With r²SCAN, we obtain for ordered In0.75Ga0.25H3 [R-3m, No. 166] a hole mass (harmonic mean over directions) of 0.390 m_e, a shear modulus (Hill average) of 24.14 GPa, a Young's modulus (Hill average) of 57.08 GPa, an elastic constant C11 of 64.64 GPa and an elastic constant C12 of 14.25 GPa. With LDA, we obtain for PbSiAs2 [R3m] (at 6 GPa) a calculated band gap of 0.00 eV. Measurements on ZrO2 (cubic, Fm-3m) find a bulk modulus of 239 GPa (film, nanostructure, nanocrystalline, 5-10 nm grains, stabilizer-free, derived from indentation, nanoindentation). Calculations on cubic ZrO2 [Fm-3m] with PBE yield a bulk modulus of 237 GPa. With SevenNet-l3i5 (machine-learned potential), we obtain for B4P3N [P-43m, No. 215] a lowest optical phonon at the zone centre (negative if imaginary) of 343.4 cm⁻¹. Calculations on barium strontium iridium oxide (BaSrIrO4) [I4mm, No. 107] (-2.4% equibiaxial strain in (001)) with MACE-MPA-0 (machine-learned potential) yield an energy relative to the unstrained cell of 12.24 meV/atom and a mean in-plane stress, positive in tension of -5.793 GPa. Calculations on potassium niobium oxide (KNbO3) [Pm, No. 6] with HSE06@PBE yield a calculated smallest direct gap of 4.631 eV. Calculations on HfSiC2 [P3m1, No. 156] with optB88-vdW yield a calculated smallest direct gap of 0.869 eV. Calculations on NbVW2Ge4Si4 [Pmmm, No. 47] (under +4.5% shear between [010] and [100]) with PBE yield a mean distance to the nearest neighbour of 2.646 Å, a shortest distance from W to its first shell of neighbours of 2.651 Å and a longest distance from W to its first shell of neighbours of 2.786 Å. With LDA, we obtain for intermetallic WMoRu5Ir [Amm2, No. 38] (under +2.4% shear between [100] and [001]) a density of states within about 0.2 eV of the Fermi level of 0.865 states/eV per atom, an energy relative to the unstrained cell of 5.068 meV/atom and a shear stress of 4.852 GPa. Calculations on Zn4S3O [Cm] (+1.2% biaxial strain in the (010) plane) with PBEsol yield a mean electron mass of 0.15 m_e. Measurements on AlAsO4 (P3221) find a formation enthalpy of -1431.1 kJ/mol (298.15 K). With PBEsol, we obtain for AlAsO4 [P3_221, No. 154] an energy of formation of -2.03 eV/atom. With HSE06, we obtain for ordered AlP0.5Sb0.5 [R3m, No. 160] a calculated band gap of 0.95 eV. With PBE, we obtain for barium zirconium manganese oxide (Ba2ZrMnO6) [P4/mmm, No. 123] (remark: doubtful) a density of states within about 0.2 eV of the Fermi level of 0.241 states/eV per atom and a spin polarisation near the Fermi level of 73.64 %. With PBE, we obtain for lanthanum iron aluminum oxide (La3FeAl2O9) [P4/mmm, No. 123] an energy of formation of -2.95 eV/atom. Calculations on YAl7N8 [P4/mmm] (at 4.5 GPa) with PBEsol yield a change in volume of -1.893 %. With HSE06, we obtain for indium nickel bromide (InNiBr3) [Pnma, No. 62] (remark: doubtful: the step to a band edge, which was taken from another method's bands, may not hold here) a calculated band gap of 1.49 eV.